Calculated properties

* F_O in a-InGaZnO$_4$, O site originally coordinated by Ga (1.89 Å), Zn (2.02 Å) and In (2.18 Å): DD-PBE0 (remark: a learned potential made the glass; not checked against measurements; one site in one model) transition level (+/−) below E$_c$ -0.91 eV